Compound & Case & Theory & Remark & Result \\
\hline
F-terminated α-quartz SiO$_{2}$(0001) (9.7 F/nm²) & etch step (*O)SiF3 + COF2(g) → *OCOF + SiF4(g) (COF2 breaking the last Si-O back bond; once the site has reacted with 1 HF), 1.44 nm² cell & r²SCAN+rVV10 & one edge is a state of the slab's back & highest occupied level of the slab relative to the vacuum level before reaction -9.24 eV; E$_{LUMO}$ (slab, before reaction, vs. vacuum) -2.67 eV; highest occupied energy level of the slab relative to vacuum after the reaction step and removal of any gaseous product -9.08 eV; E$_{LUMO}$ − E$_{vac}$ of the slab (after the step, any gaseous product desorbed) -2.73 eV \\
originally adsorbate-free Si(111) in the (2×2) adatom/rest-atom reconstruction, with 5.2 H nm⁻² added by adsorption & 1.53 nm² cell & HSE06//r²SCAN+rVV10 & a rebuilt layer, which a real surface needn't reach; r2SCAN+rVV10 missed its lab check on level shifts & valence band edge of the slab, referenced to the vacuum level -5.21 eV; slab E$_{C}$ relative to the vacuum level -3.70 eV \\